Computed values

r²SCAN+rVV10 predicts that an unsupported (011) nanosheet comprising 6 cationic layers of orthorhombic Pca21-Hf0.5Zr0.5O2 (polar axis along c, alternating Hf and Zr planes, 1 OH⁻ adsorbed on the positive surface and 1 H⁺ on the negative surface per 37 Å² cell) (remark: not checked against measurements) has a longitudinal surface stress along the 5.25 Å edge of the surface cell (negative if compressive) of -0.22 N/m, a surface stress σs perpendicular to the 5.25 Å cell vector (negative if compressive) of 3.97 N/m and a shear surface stress abs(f12) (axis 1 along the 5.25 Å lattice vector) of 0.23 N/m.